First-principles data

HCl adsorbed on α-quartz SiO2(0001) with 9.7 geminal silanols per nm², coverage 0.70 per nm², intact / ωB97M-V//r2SCAN+rVV10 (remark: the same calculation in r2SCAN+rVV10 missed its lab check) / adsorption energy (negative if bound) -0.19 eV
imidazole adsorbed on Si(100)-(2×1), with one Cl on each dimer atom, coverage 0.85 per nm², intact / RPBE-D3//r2SCAN+rVV10 (remark: not checked against measurements; a bond of the surface opens) / adsorption energy (negative if bound) -0.13 eV